Computed values

InGaZnO4 (P2/m, #10), fluorine interstitial adjacent to a magnesium-for-zinc substitution, Ga and Zn ordered in rows, charge 0, spin 1/2, about C1 symmetry, nucleus: Mg with 1 F at 1.88 Å and 5 O at 1.96 to 2.18 Å, part of the defect, 2.18 Å from the atom with the most spin by HSE06 hybrid DFT (remark: a lower, rearranged state exists; the isotropic part lacks core polarization) -> isotropic part of the ²⁵Mg hyperfine tensor 0.91 MHz, ²⁵Mg axial hyperfine parameter b (A∥ = a + 2b) -0.41 MHz
quartz (SiO2) (P3_221, #154), phosphorus-for-silicon substitution adjacent to a magnesium-for-silicon substitution, charge 0, spin 1/2, about C1 symmetry, nucleus: Mg with 4 O at 1.83 to 1.99 Å, part of the defect, 1.99 Å from the atom with the most spin by DD-PBE0 on HSE06 geometries (remark: HSE06, which gave the structure, may spread the hole too far; the isotropic part lacks core polarization) -> isotropic part of the ²⁵Mg hyperfine tensor 2.89 MHz, ²⁵Mg axial hyperfine parameter b (A∥ = a + 2b) -0.29 MHz
bixbyite In2O3, oxygen vacancy defect adjacent to a magnesium-for-indium substitution, charge +2, spin 1/2, on the In site with 6 O at a mean 2.19 Å, about C1 symmetry, nucleus: Mg with 5 O at 1.99 to 2.10 Å, part of the defect, 2.03 Å from the atom with the most spin by DD-PBE0 on HSE06 geometries (remark: the isotropic part lacks core polarization) -> isotropic part of the ²⁵Mg hyperfine tensor 5.22 MHz, ²⁵Mg axial hyperfine parameter b (A∥ = a + 2b) -0.18 MHz
wurtzite GaN, magnesium-for-gallium substitution, charge 0, spin 1/2, about C1 symmetry, nucleus: Mg with 4 N at 2.03 to 2.05 Å, part of the defect, 2.05 Å from the atom with the most spin by r2SCAN on HSE06 geometries (remark: may not be the lowest state of this charge; the cell is far too small for this state; the isotropic part lacks core polarization) -> isotropic part of the ²⁵Mg hyperfine tensor 1.30 MHz, ²⁵Mg axial hyperfine parameter b (A∥ = a + 2b) -0.15 MHz
zincite (ZnO), zinc vacancy defect adjacent to a magnesium-for-zinc substitution, charge 0, spin 1, about C1 symmetry, nucleus: Mg with 4 O at 1.89 to 1.98 Å, part of the defect, 3.33 Å from the atom with the most spin by HSE06 hybrid DFT (remark: the isotropic part lacks core polarization) -> isotropic part of the ²⁵Mg hyperfine tensor 0.12 MHz, ²⁵Mg axial hyperfine parameter b (A∥ = a + 2b) -0.05 MHz
periclase (MgO), hydrogen interstitial adjacent to a magnesium vacancy defect, charge 0, spin 1/2, about C4v symmetry, nucleus: Mg with 6 O at 2.01 to 2.23 Å, 2.23 Å from the atom with the most spin by r2SCAN on HSE06 geometries (remark: HSE06, which gave the structure, may spread the hole too far; the isotropic part lacks core polarization) -> isotropic part of the ²⁵Mg hyperfine tensor 4.39 MHz, ²⁵Mg axial hyperfine parameter b (A∥ = a + 2b) -0.61 MHz
beta-Ga2O3 (C2/m, #12), magnesium-for-gallium substitution, charge 0, spin 1/2, on the Ga site with 6 O at a mean 2.00 Å, about C1 symmetry, nucleus: Mg with 6 O at 1.98 to 2.15 Å, part of the defect, 2.15 Å from the atom with the most spin by r2SCAN on HSE06 geometries (remark: the isotropic part lacks core polarization) -> isotropic part of the ²⁵Mg hyperfine tensor 1.95 MHz, ²⁵Mg axial hyperfine parameter b (A∥ = a + 2b) -0.19 MHz
beta-Si3N4, nitrogen vacancy defect adjacent to a magnesium-for-silicon substitution, charge -2, spin 1/2, on the N site with 3 Si at a mean 1.73 Å, about Cs symmetry, nucleus: Mg with 3 N at 1.99 to 2.00 Å, part of the defect, 2.72 Å from the atom with the most spin by HSE06 hybrid DFT (remark: the isotropic part lacks core polarization) -> isotropic part of the ²⁵Mg hyperfine tensor 1.69 MHz, ²⁵Mg axial hyperfine parameter b (A∥ = a + 2b) -1.09 MHz
rutile SnO2 (P42/mnm), Mg on Sn's site, charge -1, spin 1/2, about Cs symmetry, nucleus: Mg with 6 O at 2.02 to 2.20 Å, part of the defect, 2.2 Å from the atom with the most spin by HSE06 hybrid DFT (remark: the isotropic part lacks core polarization) -> isotropic part of the ²⁵Mg hyperfine tensor 1.53 MHz, ²⁵Mg axial hyperfine parameter b (A∥ = a + 2b) -0.25 MHz
monoclinic HfO2 (P2_1/c, #14), oxygen vacancy defect adjacent to a magnesium-for-hafnium substitution, charge -1, spin 1/2, on the O site with 3 Hf at a mean 2.08 Å, about C1 symmetry, nucleus: Mg with 6 O at 2.03 to 2.33 Å, part of the defect, 4.15 Å from the atom with the most spin by DD-PBE0 on HSE06 geometries (remark: the isotropic part lacks core polarization) -> isotropic part of the ²⁵Mg hyperfine tensor -3.71 MHz, ²⁵Mg axial hyperfine parameter b (A∥ = a + 2b) -0.47 MHz
4H-SiC, magnesium-for-silicon substitution, 4H polytype, charge -1, spin 1/2, on the quasi-cubic site of Si, about Cs symmetry, nucleus: Mg with 4 C at 2.06 to 2.18 Å, part of the defect, 2.18 Å from the atom with the most spin by r2SCAN on HSE06 geometries (remark: the isotropic part lacks core polarization) -> isotropic part of the ²⁵Mg hyperfine tensor 4.41 MHz, ²⁵Mg axial hyperfine parameter b (A∥ = a + 2b) -2.82 MHz
C (Fd-3m), Mg on C's site, charge -1, spin 1/2, about C3v symmetry, nucleus: Mg with 12 C at 1.83 to 2.57 Å, part of the defect, 1.88 Å from the atom with the most spin by DD-PBE0 on HSE06 geometries (remark: the isotropic part lacks core polarization) -> isotropic part of the ²⁵Mg hyperfine tensor 9.09 MHz, ²⁵Mg axial hyperfine parameter b (A∥ = a + 2b) -7.09 MHz